amorphous In-Ga-O with In:Ga = 1:2, Ga atom (bonded to 5 O; to 6 O without the defect; 2.24 Å from the defect) at an O vacancy holding one H (charge +1; as H on metal; the missing O was bonded to 4 Ga; nearest metals Ga at 1.8 Å, Ga at 2.0 Å, Ga at 2.2 Å, Ga at 2.2 Å and Ga at 3.3 Å) / r²SCAN (remark: not checked against measurements; a learned potential made the glass; without the cell's charged background, about 0.2 eV higher per unit of positive charge; with the core hole its sign may differ) / initial-state ΔBE(Ga 1s) vs. the Ga mean in the defect-free film: 0.29 eV / initial-state gallium 1s core-electron binding energy minus that of the same atom without the defect: 0.41 eV
the gas-phase ion-pair formation e⁻ + IrBr(CO)3 → IrBr(CO)2⁻ + CO⁺ + e⁻ / CCSD(T)//ωB97X-D3(BJ) (remark: not checked against measurements) / thermochemical threshold at 0 K: 13.30 eV
bare Ru(0001) slab, MoCl5 adsorbed on a full inhibitor layer of trimethoxy(propyl)silane (bound by Si(nPr)(OMe)3 → SiC6H15O3* + ½ H2; 1.9 per nm²), surface cell area 1.57 nm² / optB88-vdW//r²SCAN+rVV10 (remark: not checked against measurements; its electronic state is in doubt; the inhibitors move aside, over an unknown barrier) / molecular adsorption energy (negative if bound): -3.71 eV
Si(110), with one H on each top Si atom, etch step (*Si)(*SiH)2SiH + HF(g) + H2O(g) → (*Si)(*SiH)2SiF + H2(g) + H2O(g) (HF replacing H, with H2O as the proton's relay), 1.25 nm² cell / rev-vdW-DF2//r²SCAN+rVV10 (remark: not checked against measurements) / co-adsorption energy of the two reactant molecules (negative if bound): -0.65 eV / energy of reaction for infinitely separated reactants and products: -0.98 eV / reaction energy from separated reactants to adsorbed products: -1.26 eV / total desorption energy of the two gaseous products: 0.28 eV
bare Ir(111), reaction MoF6 → MoF5* + F* (dissociative adsorption), 1.02 nm² cell / r²SCAN+rVV10 (remark: other bonds change too) / R(Mo-F) in the transition-state geometry, bond broken: 2.68 Å / minimum possible magnitude of the imaginary frequency at the saddle point: 102 cm⁻¹
amorphous Ga-Zn-O with Ga:Zn = 5:1, Zn atom (bonded to 4 O; 2.64 Å from the defect) at interstitial H (charge +1; as a hydroxyl; nearest metals Ga at 2.5 Å, Ga at 2.5 Å, Zn at 2.6 Å, Zn at 2.9 Å and Ga at 3.1 Å) / r²SCAN (remark: not checked against measurements; a learned potential made the glass; without the cell's charged background, about 0.2 eV higher per unit of positive charge; with the core hole its sign may differ) / initial-state ΔBE(Zn 1s) vs. the Zn mean in the defect-free film: 0.19 eV / initial-state zinc 1s core-electron binding energy minus that of the same atom without the defect: 0.22 eV
V3GeN (Cmcm), r2SCAN structure, axes a < c < b / r²SCAN + Boltzmann transport with a constant mean free path (remark: not checked against measurements; a lower, magnetic state may exist) / orbital MR (B ⊥ I, Bλ = 100 T nm, three-axis average): 1.9 % / orbital MR (B ⊥ I, Bλ = 1000 T nm, three-axis average): 38 % / relative resistivity change from orbital motion in a longitudinal magnetic field, averaged over three axes at Bℓ = 100 T nm: 0.82 % / relative resistivity change from orbital motion in a longitudinal magnetic field, averaged over three axes at Bℓ = 1000 T nm: 16 %
the gas-phase reaction Ti(N(CH3)2)4 + Si(OH)(NH2)3 → Ti(OSi(NH2)3)(N(CH3)2)3 + HN(CH3)2, second reactant: a molecular model of a silanol on nitride; surface modeled: silicon nitride / ωB97M-V//ωB97X-D3(BJ) (remark: not checked against measurements) / activation enthalpy ΔH‡ at 298 K for the singlet pathway from isolated reactants: -21.7 kJ mol⁻¹
amorphous mixed oxide of indium, gallium and zinc in the atomic proportions 3:1:2, In atom (neighbours O at 2.03, 2.14, 2.15, 2.15 and 2.35 Å; nearest metal Zn at 3.01 Å; 2.36 Å from the defect) at an O vacancy (charge +2; the missing O was bonded to 3 In and 1 Zn; nearest metals In at 2.4 Å, In at 2.4 Å, In at 2.4 Å, Zn at 2.9 Å and In at 3.2 Å) / r²SCAN (remark: not checked against measurements; a learned potential made the glass; without the cell's charged background, about 0.2 eV higher per unit of positive charge; with the core hole its sign may differ) / initial-state ΔBE(In 1s) vs. the In mean in the defect-free film: 0.46 eV / initial-state indium 1s core-electron binding energy minus that of the same atom without the defect: 0.74 eV
Al(N(CH3)2)F* → Al(N(CH3)2)* + F* on the Al/Ni-terminated NiAl(110) surface / rev-vdW-DF2 (remark: this method missed its lab check; the top lies below the separated reactants or products) / E_TS − E_IS, with the adsorbed reactant as initial state: 1.07 eV
CHCHCHCHCH* + O* → CHCHCCHCH* + OH* step on the (111) surface of Ni / RPBE//rev-vdW-DF2 / transition-state energy relative to the separately adsorbed reactants: 1.16 eV
bare W(110), reaction Mo(NtBu)2(NMe2)2 → Mo(NtBu)2(NMe2)* + NMe2* (Mo(NtBu)2(NMe2)2 = bis(tert-butylimido)bis(dimethylamido)molybdenum) at a full inhibitor layer of bis(dimethylamino)dimethylsilane (bound by SiMe2(NMe2)2 → SiC4H12N* + C2H6N*; 1.3 per nm²), 1.48 nm² cell, gas at 10 Pa / transition-state theory on optB88-vdW//r²SCAN+rVV10 (remark: not checked against measurements; the inhibitors move aside, over an unknown barrier; with estimated vibrations) / Arrhenius parameter E_a for the rate constant from the adsorbed state at 250 °C: 3.40 eV / log10 of the first-order rate constant for reaction of the adsorbed species, in s⁻¹, at 250 °C: -23.5 / base-10 logarithm of the reactive sticking coefficient, 250 °C: -34.8